We ran r2SCAN-D4//ωB97X-D3(BJ) on the gas-phase proton-transfer reaction GeCl₄ + HI → GeCl₃I + HCl (remark: the same calculation in ωB97M-V missed its lab check on activation energies) and found that its enthalpy barrier at 298 K with respect to the free reactants on the singlet potential energy surface is 115.4 kJ mol⁻¹.
We ran rev-vdW-DF2 on an ordered monolayer of the carboxylic acid C9H18O2 (R-COOH → RCOO* + ½ H2, R = octyl) on bare Cu(111) surface (2-molecule cell, 5.21 molecules/nm²) (remark: this kind of calculation missed its lab check; such changes were mostly too negative) and found that its work-function modification Δϕ due to the coating is -1.06 eV.
When the etch step (*O)2SiF2 + FNO(g) → (*O)SiF3 + *ONO (FNO breaking the Si-O back bond; once the site has reacted with 1 HF) on amorphous SiO2 with 4.1 OH per nm² (at the Si that starts bonded to F at 1.57, F at 1.58, O at 1.60 and O at 1.61 Å, whose 1.61 Å bond breaks, 1.45 nm² cell) is calculated with HSE06-D3(BJ)//r2SCAN+rVV10 (remark: r2SCAN+rVV10 missed its lab check on barriers; a lower path may exist; one patch of a glass that a learned potential made; one site of one small amorphous model; the surface is metastable, as it has a lower form), the activation barrier relative to the adsorbed reactants is 0.58 eV, the TS energy relative to isolated reactants is 0.15 eV and the E_a (reverse) is 0.51 eV.
We ran r2SCAN+rVV10 on Zr(NMe2)4 adsorbed on bare rutile SnO2(110) (undissociated, 0.78 molecules/nm²) (remark: the gap nearly closes, so it's sensitive to the cell and method) and found that its adsorption energy contribution from nonlocal vdW correlation is -1.24 eV.
When the reaction C6H13S* + H* → HexSH at a full inhibitor layer of hexanethiol (bound by HexSH + OH* → C6H13S* + H2O; 4.2 per nm²) on amorphous HfO₂ surface with an OH density of 6.7 nm⁻² (cell footprint 1.19 nm²) is calculated with transition-state theory on r2SCAN+rVV10 (remark: this method missed its lab check on layers' densities and losses; one patch of a glass that a learned potential made), the log10[k_des(product) (s⁻¹)] at 250 °C is 8.8.
When w-AlN:(Si,C) with Si substituting 4.17% of cations and C substituting 4.17% of anions (relaxed lattice parameters and positions (zero stress), one Al₄₆Si₂C₂N₄₆ SQS, no configurational averaging) is calculated with r2SCAN+rVV10, the mean BEC of Al perpendicular to c is 2.53 e, the mean Z*_zz of Al (z ∥ c) is 2.70 e, the mean BEC of Si perpendicular to c is 2.98 e, the mean Z*_zz of Si (z ∥ c) is 2.90 e, the mean BEC of N perpendicular to c is -2.55 e and the mean Z*_zz of N (z ∥ c) is -2.71 e.
When the reaction Ru(dmbd)* + O* → Ru* + CH3C(CH2)C(CH2)(CH3)O* on Ru(10-11) (dmbd: 2,3-dimethylbutadiene) is calculated with harmonic transition-state theory on optB88-vdW//rev-vdW-DF2 (remark: the same calculation in rev-vdW-DF2 missed its lab check on barriers; the saddle is only one stage's, and another may be higher; DFT didn't follow the whole path), the log10 of the forward rate constant in site⁻¹ s⁻¹ at 200 °C and unit coverages is -16.4, the log10 of the forward rate constant in site⁻¹ s⁻¹ at 300 °C and unit coverages is -11.5, the log10 of the forward rate constant in site⁻¹ s⁻¹ at 400 °C and unit coverages is -8.1 and the log10 of the backward rate constant in site⁻¹ s⁻¹ at 300 °C and unit coverages is -2.0.
When AlB2-type VB2 (P6/mmm) is calculated with r2SCAN+SOC (remark: not checked against measurements), the ρλ along the a axis at constant λ is 7.96 ×10⁻¹⁶ Ω m², the ρ₀λ product along c (constant mean free path approximation) is 6.17 ×10⁻¹⁶ Ω m² and the orientation-averaged ρ₀λ figure of merit in the constant-mean-free-path approximation is 7.26 ×10⁻¹⁶ Ω m².